DFT results

SrMg2 Laves phase, on the lattice of BaMg2
functional: GGA-PBEsol
density of states N(E) averaged over approximately EF ± 0.4 eV: 0.757 states/eV per atom

Li (space group Im-3m)
functional: r²SCAN
density of states N(E) averaged over approximately EF ± 0.4 eV: 0.445 states/eV per atom

hexagonal Mg-Cd compound Mg5Cd (space group P-62m)
functional: GGA-PBE
density of states N(E) averaged over approximately EF ± 0.4 eV: 0.344 states/eV per atom

Ta3Sn (space group Pm-3n)
functional: DFT-LDA
density of states N(E) averaged over approximately EF ± 0.4 eV: 1.036 states/eV per atom

rock-salt zirconium(IV) carbide (space group Fm-3m)
functional: rev-vdW-DF2
density of states N(E) averaged over approximately EF ± 0.4 eV: 0.156 states/eV per atom

CoRuAl2 (space group P4/mmm), 1 + 1 superlattice
functional: GGA-PBE
remark: doubtful
density of states N(E) averaged over approximately EF ± 0.4 eV: 0.593 states/eV per atom

L10 PdAu
functional: GGA-PBEsol
remark: doubtful
density of states N(E) averaged over approximately EF ± 0.4 eV: 0.708 states/eV per atom

cubic Ba-Li compound BaLi (space group Pm-3m)
functional: GGA-PBEsol
density of states N(E) averaged over approximately EF ± 0.4 eV: 1.164 states/eV per atom
arithmetic mean of the Voigt and Reuss shear moduli: 7.18 GPa
VRH Young's modulus: 17.56 GPa
highest Γ-point phonon frequency of the simulation cell: 232.0 1/cm
enthalpy of mixing ΔH_mix with respect to pure Im-3m barium and Im-3m lithium: 43.20 meV atom⁻¹
polycrystalline Poisson's ratio ν (Hill average): 0.223

tetragonal HfTaC2 (hafnium tantalum carbide) (space group P4/nmm), 2 + 2 superlattice
functional: GGA-PBE
density of states N(E) averaged over approximately EF ± 0.4 eV: 0.271 states/eV per atom

cubic Ag-Ir compound AgIr3 (space group Pm-3m)
functional: GGA-PBEsol
density of states N(E) averaged over approximately EF ± 0.4 eV: 1.485 states/eV per atom
arithmetic mean of the Voigt and Reuss shear moduli: 117.6 GPa
VRH Young's modulus: 312.0 GPa
highest Γ-point phonon frequency of the simulation cell: 216.6 1/cm
enthalpy of mixing ΔH_mix with respect to pure Fm-3m iridium and Fm-3m silver: 475.1 meV atom⁻¹
polycrystalline Poisson's ratio ν (Hill average): 0.327

cubic MgPb3S4 (magnesium lead sulfide) (space group Pm-3m)
functional: GGA-PBE
density of states N(E) averaged over approximately EF ± 0.4 eV: 0.028 states/eV per atom

CsCl-type BeRh
functional: GGA-PBEsol
density of states N(E) averaged over approximately EF ± 0.4 eV: 0.620 states/eV per atom
arithmetic mean of the Voigt and Reuss shear moduli: 114.4 GPa
VRH Young's modulus: 294.3 GPa
elastic stiffness c11: 404.9 GPa
elastic stiffness c12: 141.2 GPa
elastic stiffness c44: 104.1 GPa

trigonal Ru-Rh-Al compound RuRh2Al3 (space group P-3m1)
functional: GGA-PBEsol
density of states N(E) averaged over approximately EF ± 0.4 eV: 0.208 states/eV per atom
arithmetic mean of the Voigt and Reuss shear moduli: 127.2 GPa
VRH Young's modulus: 319.3 GPa
highest Γ-point phonon frequency of the simulation cell: 335.7 1/cm
mixing energy relative to RuAl and RhAl in the Pm-3m structure: -52.16 meV atom⁻¹
polycrystalline Poisson's ratio ν (Hill average): 0.255

cubic Nb6SnSb (niobium tin antimonide) (space group Pm-3)
functional: GGA-PBE
remark: doubtful
density of states N(E) averaged over approximately EF ± 0.4 eV: 0.840 states/eV per atom

rhombohedral Sc-Pt compound ScPt (space group R-3m)
functional: AM05
density of states N(E) averaged over approximately EF ± 0.4 eV: 0.639 states/eV per atom

hexagonal SrAs (strontium arsenide) (space group P-62m)
functional: GGA-PBEsol
remark: doubtful
density of states N(E) averaged over approximately EF ± 0.4 eV: 0.081 states/eV per atom

fcc metallic silver
functional: DFT-LDA
density of states N(E) averaged over approximately EF ± 0.4 eV: 0.280 states/eV per atom

cubic ZrTi3N4 (zirconium titanium nitride) (space group Pm-3m)
functional: GGA-PBE
density of states N(E) averaged over approximately EF ± 0.4 eV: 0.435 states/eV per atom
mixing energy relative to TiN and ZrN in the Fm-3m structure: 56.91 meV atom⁻¹

hexagonal Mg-Be compound MgBe7 (space group P-6m2)
functional: GGA-PBE
remark: doubtful
density of states N(E) averaged over approximately EF ± 0.4 eV: 0.100 states/eV per atom

TaAl (space group P4/mmm)
functional: GGA-PBE
density of states N(E) averaged over approximately EF ± 0.4 eV: 0.428 states/eV per atom

fcc elemental rhodium
functional: BLYP
density of states N(E) averaged over approximately EF ± 0.4 eV: 1.639 states/eV per atom

AlB2-type lutetium diboride (space group P6/mmm)
functional: GGA-PBEsol
density of states N(E) averaged over approximately EF ± 0.4 eV: 0.274 states/eV per atom
arithmetic mean of the Voigt and Reuss shear moduli: 183.7 GPa
VRH Young's modulus: 415.7 GPa
elastic stiffness c11: 448.3 GPa
elastic stiffness c12: 49.99 GPa
elastic stiffness c13: 84.33 GPa

rhombohedral ruthenium monoaluminide (space group R-3m)
functional: SCAN
density of states N(E) averaged over approximately EF ± 0.4 eV: 0.693 states/eV per atom

Hf2VB6 (space group R-3m)
functional: GGA-PBE
density of states N(E) averaged over approximately EF ± 0.4 eV: 0.253 states/eV per atom

rock-salt columbium carbide
functional: GGA-PBE
remark: doubtful
density of states N(E) averaged over approximately EF ± 0.4 eV: 0.359 states/eV per atom

tetragonal aluminium (space group I4/mmm)
functional: r²SCAN
density of states N(E) averaged over approximately EF ± 0.4 eV: 0.355 states/eV per atom

cubic Co-Ni-Al compound CoNi3Al4 (space group Im-3m)
functional: r²SCAN
density of states N(E) averaged over approximately EF ± 0.4 eV: 0.354 states/eV per atom
spin polarisation in the vicinity of the Fermi level: -9.95 %
maximum local spin moment: 1.182 Bohr magnetons

hexagonal beryllium (space group P63/mmc)
functional: GGA-PBE
remark: doubtful
density of states N(E) averaged over approximately EF ± 0.4 eV: 0.064 states/eV per atom

rhombohedral Ba-Hg compound BaHg (space group R-3m)
functional: GGA-PBEsol
density of states N(E) averaged over approximately EF ± 0.4 eV: 0.750 states/eV per atom
arithmetic mean of the Voigt and Reuss shear moduli: 16.05 GPa
VRH Young's modulus: 40.65 GPa
highest Γ-point phonon frequency of the simulation cell: 80.85 1/cm
polycrystalline Poisson's ratio ν (Hill average): 0.267
speed of sound (longitudinal, polycrystalline): 2.478 km/s

cubic HfTi3C4 (hafnium titanium carbide) (space group Pm-3m)
functional: r²SCAN
density of states N(E) averaged over approximately EF ± 0.4 eV: 0.138 states/eV per atom

IrPd (space group P4/mmm)
functional: r²SCAN
density of states N(E) averaged over approximately EF ± 0.4 eV: 1.240 states/eV per atom

tetragonal In-Sn compound InSn (space group P4/mmm)
functional: GGA-PBEsol
density of states N(E) averaged over approximately EF ± 0.4 eV: 0.519 states/eV per atom
highest Γ-point phonon frequency of the simulation cell: 104.4 1/cm